DFT results

IrCuAl₄ (11-20) (space group R-3m, #166), d_slab = 4.1 Å; PBE; specific surface energy 1.38 J/m²
Li₄PCl (11-20) (space group R-3m, #166), d_slab = 8.4 Å; PBEsol; specific surface energy 0.42 J/m²
Pt2GeSi (space group Pmn21), (100) surface, 3.7 Å film; optB88-vdW (remark: doubtful: it includes the strain energy of another functional's geometry); specific surface energy 0.96 J/m²
LaAu₂Si₂ (100) (space group I4/mmm, #139), d_slab = 4.4 Å; PBE; specific surface energy 1.04 J/m²
CdZn₂S₂Se (100) (space group I-4m2, #119), d_slab = 9.9 Å; r2SCAN; specific surface energy 0.47 J/m²
Nb (space group Im-3m), (001) surface, 4.9 Å film; r2SCAN+SOC; specific surface energy 2.34 J/m²; vs measured: Nb (Im-3m): mean surface energy 2.1 J/m² (high temperature, near melting point)
Heusler Ni₂MnSn (110) (space group Fm-3m, #225), d_slab = 6.4 Å; PET-OMat-S (machine-learned potential); specific surface energy 1.29 J/m²
pilsenite (Bi₄Te₃) (space group R-3m, #166), (11-20) facet, d_slab = 6.7 Å; PBE+D3 (remark: doubtful: it includes the strain energy of another functional's geometry); specific surface energy 0.59 J/m²
TiNbGe₂ (010) (space group Cmmm, #65), d_slab = 7.0 Å; PBE (remark: doubtful: it includes the strain energy of another functional's geometry); specific surface energy 1.08 J/m²
BaMn₂P₂ (101) (space group I4/mmm, #139), d_slab = 3.6 Å; PBEsol; specific surface energy 1.41 J/m²
zinc blende ZnS (110) (space group F-43m, #216), d_slab = 17.0 Å; PBEsol+D3(BJ) (remark: doubtful: it includes the strain energy of another functional's geometry); specific surface energy 0.81 J/m²
Cu₂InAlO₄ (11-20) (space group P-3m1, #164), d_slab = 6.2 Å; PBE+U+D3(BJ) (remark: doubtful: it includes the strain energy of another functional's geometry); specific surface energy 1.16 J/m²
Cu₂Al₃ (0001) (space group P-3m1, #164), d_slab = 5.0 Å; LDA (remark: doubtful: it includes the strain energy of another functional's geometry); specific surface energy 1.36 J/m²
GeSiO4 (space group I41md), (110) surface, 6.5 Å film; PBEsol; specific surface energy 1.14 J/m²
MgZn₃O₄ (010) (space group Amm2, #38), d_slab = 4.0 Å; LDA (remark: doubtful: it includes the strain energy of another functional's geometry); specific surface energy 3.00 J/m²
Li₃Ga₂ (0001) (space group R-3m, #166), d_slab = 13.8 Å; PBE (remark: doubtful: it includes the strain energy of another functional's geometry); specific surface energy 1.70 J/m²